Simulation summary

We ran the study of a defect (r2SCAN, along one configuration coordinate) on B_Si in forsterite (Mg2SiO4) in Pnma and found that its full width at half maximum of the defect emission at 300 K is 0.89 eV and its defect Huang-Rhys factor S is 18.8. When Ge1 Sb4 Se7 in P-3m1 is calculated with the study of doping limits (r2SCAN+rVV10, against HSE06's band edges), the n-type doping limit (E_CBM − E_F) is 0.32 eV, the p-type dopability limit above the valence band edge is 0.03 eV and the minimum of the electron and hole doping limits is 0.03 eV. We ran r2SCAN meta-GGA on V5Mn6Ga in Immm (no spin) and found that its mean atomic volume is 11.7 A^3/atom. When the (111) surface of CeIr2 in Fd-3m is calculated with r2SCAN meta-GGA, the surface formation energy is 1.85 J/m2.